Calculated properties

aqueous Si–N cleavage of the Si(NHSiH3)2(OH)-NHSiH3 cluster model of SiN_x with water as the reactant and HF as the promoter (3 added explicit waters, c(etchant) = 1 mol/L, along the associative path) was studied in ωB97M-V/SMD//B3LYP-D4 (remark: this method missed its lab check; the change with temperature is unreliable; ωB97M-V's Si-N barriers are far below those from measured etch rates), where its ΔG‡ at 80 °C (maximum rise in G from the reactants or any prior minimum) equals 73.0 kJ/mol and its log10 k (Eyring, per bond, k in s⁻¹, 80 °C, 1 M etchant) equals 2.1.
Within ωB97M-V/SMD//B3LYP-D4, aqueous-phase scission of the silicon–germanium bond in SiH(GeH3)F-GeH3 (a molecular model for SiGe) by the HF2⁻ ion (3 added explicit waters, c(etchant) = 1 mol/L, along the associative path) (remark: this method missed its lab check; the change with temperature is unreliable; rough, as its top isn't a saddle; B3LYP-D4 and ωB97M-V disagree, so the saddle may be misplaced; ωB97M-V's barriers for Ge and SiGe are far above those from measured etch rates) is found to have a ΔG‡ at 80 °C (maximum rise in G from the reactants or any prior minimum) of 55.9 kJ/mol and a log10 k (Eyring, per bond, k in s⁻¹, 80 °C, 1 M etchant) of 4.6.
Nb–N bond cleavage in NbO(OH)2-NHNbO(OH)2 (a cluster model of an oxidized niobium nitride surface) by H3PO4 in aqueous solution (with 3 extra explicit water molecules and 1 M etchant, route where the new group first attaches to the metal) was studied in ωB97M-V/SMD//B3LYP-D4 (remark: this method missed its lab check; the change with temperature is unreliable; another path, with a much lower barrier, may be taken instead; the metal has fewer neighbors than in many solids, so may react far more easily than its film; the metal may hold too few waters; ωB97M-V's barriers on metals are below measured ones; forms with a further bridge, which can be much lower, were left out), where its ΔG‡ at 80 °C (maximum rise in G from the reactants or any prior minimum) equals 18.7 kJ/mol, its log10 k (Eyring, per bond, k in s⁻¹, 80 °C, 1 M etchant) equals 10.1, its ΔG‡ at 160 °C (maximum rise in G from the reactants or any prior minimum) equals 19.2 kJ/mol and its log10 k (Eyring, per bond, k in s⁻¹, 160 °C, 1 M etchant) equals 10.6.
the aqueous cleavage of the Si-O bond of SiF3-OSO2OH (a cluster model of SiO2 in sulfuric acid) by OH⁻ (3 further explicit waters, etchant at 1 mol/L, associative path) was studied in ωB97M-V/SMD//B3LYP-D4 (remark: this method missed its lab check; the change with temperature is unreliable), where its ΔG‡ at 80 °C (maximum rise in G from the reactants or any prior minimum) equals 21.3 kJ/mol and its log10 k (Eyring, per bond, k in s⁻¹, 80 °C, 1 M etchant) equals 9.7.
the aqueous cleavage of the Si-F bond of Si(OH)3-F by HO2⁻ (keeping its O-O bond) (3 further explicit waters, etchant at 1 mol/L, associative path) was studied in ωB97M-V/SMD//B3LYP-D4 (remark: this method missed its lab check; the change with temperature is unreliable), where its ΔG‡ at 80 °C (maximum rise in G from the reactants or any prior minimum) equals 31.6 kJ/mol and its log10 k (Eyring, per bond, k in s⁻¹, 80 °C, 1 M etchant) equals 8.2.
the aqueous cleavage of the Si-C bond of Si(OH)3-CH3 (a cluster model of a low-k organosilicate) by water (3 further explicit waters, in pure water, associative path) was studied in ωB97M-V/SMD//B3LYP-D4 (remark: this method missed its lab check; the change with temperature is unreliable), where its ΔG‡ at 80 °C (maximum rise in G from the reactants or any prior minimum) equals 218.5 kJ/mol, its common logarithm of the transition-state theory (TST) rate per bond per second in pure water at 80 °C equals -19.5, its ΔG‡ at 160 °C (maximum rise in G from the reactants or any prior minimum) equals 234.1 kJ/mol and its common logarithm of the transition-state theory (TST) rate per bond per second in pure water at 160 °C equals -15.3.
Within ωB97M-V/SMD//B3LYP-D4, the aqueous cleavage of the Si-N bond of Si(NH2)(OH)2-N(SiH3)2 (a cluster model of silicon nitride) by water (3 further explicit waters, in pure water, associative path) (remark: this method missed its lab check; the change with temperature is unreliable; ωB97M-V's Si-N barriers are far below those from measured etch rates) is found to have a ΔG‡ at 80 °C (maximum rise in G from the reactants or any prior minimum) of 74.8 kJ/mol, a common logarithm of the transition-state theory (TST) rate per bond per second in pure water at 80 °C of 1.8, a ΔG‡ at 160 °C (maximum rise in G from the reactants or any prior minimum) of 89.6 kJ/mol and a common logarithm of the transition-state theory (TST) rate per bond per second in pure water at 160 °C of 2.2.
Y–O bond cleavage in Y(OH)2(H2O)-OY(OH)2(H2O) (a cluster model of Y2O3) by HF together with H3O⁺ in aqueous solution (reactants plus 3 explicit H2O, preformed etchant complex conc. 1 M, incoming group attaches to the metal first) was studied in ωB97M-V/SMD//B3LYP-D4 (remark: this method missed its lab check; the change with temperature is unreliable; rough, as its top isn't a saddle; the metal has fewer neighbors than in many solids, so may react far more easily than its film; the metal may hold too few waters; ωB97M-V's barriers on metals are below measured ones; forms with a further bridge, which can be much lower, were left out), where its ΔG‡ at 80 °C (maximum rise in G from the reactants or any prior minimum) equals 40.5 kJ/mol and its decadic logarithm of the Eyring–Polanyi rate per bond in s⁻¹ at 80 °C with the pre-formed etchant complex at 1 mol dm⁻³ equals 6.9.
Within ωB97M-V/SMD//B3LYP-D4, the aqueous cleavage of the Si-Si bond of SiF-Si under the dimer of a nine-atom cage cut from Si(100) and capped with H (a cluster model of silicon) by OH⁻ (3 further explicit waters, etchant at 1 mol/L, associative path) (remark: this method missed its lab check; the change with temperature is unreliable) is found to have a ΔG‡ at 80 °C (maximum rise in G from the reactants or any prior minimum) of 49.0 kJ/mol and a log10 k (Eyring, per bond, k in s⁻¹, 80 °C, 1 M etchant) of 5.6.
the reaction of the silicon oxynitride model cluster Si(NH2)2(OH)-OSiH3 with H3PO4 in water to break the Si–O bond (3 added explicit waters, c(etchant) = 1 mol/L, along the associative path) was studied in ωB97M-V/SMD//B3LYP-D4 (remark: this method missed its lab check; the change with temperature is unreliable; probably overstates the barrier, as another protonated group would leave first; a lower path may exist), where its ΔG‡ at 80 °C (maximum rise in G from the reactants or any prior minimum) equals 72.9 kJ/mol, its log10 k (Eyring, per bond, k in s⁻¹, 80 °C, 1 M etchant) equals 2.1, its ΔG‡ at 160 °C (maximum rise in G from the reactants or any prior minimum) equals 73.7 kJ/mol and its log10 k (Eyring, per bond, k in s⁻¹, 160 °C, 1 M etchant) equals 4.1.
Within ωB97M-V/SMD//B3LYP-D4, Si–Si bond hydrolysis by liquid water at the (100)-like SiH2-Si edge site of the H-terminated Si10 cage cluster (neat H₂O, direct path not via an adduct, 3 added explicit H₂O) (remark: this method missed its lab check; the change with temperature is unreliable; rough, as its top isn't a saddle) is found to have a ΔG‡ at 80 °C (maximum rise in G from the reactants or any prior minimum) of 130.8 kJ/mol, a common logarithm of the transition-state theory (TST) rate per bond per second in pure water at 80 °C of -6.5, a ΔG‡ at 160 °C (maximum rise in G from the reactants or any prior minimum) of 144.4 kJ/mol and a common logarithm of the transition-state theory (TST) rate per bond per second in pure water at 160 °C of -4.5.
the aqueous oxidation of the Si-Si bond of SiF-Si across the dimer of a nine-atom cage cut from Si(100) and capped with H (a cluster model of silicon) by H2O2 (multistep oxidation in 1 M etchant with 3 extra explicit solvent waters) was studied in ωB97M-V/SMD//B3LYP-D4 (remark: this method missed its lab check; the change with temperature is unreliable), where its ΔG‡ at 80 °C (maximum rise in G from the reactants or any prior minimum) equals 97.2 kJ/mol and its log10 k (Eyring, per bond, k in s⁻¹, 80 °C, 1 M etchant) equals -1.5.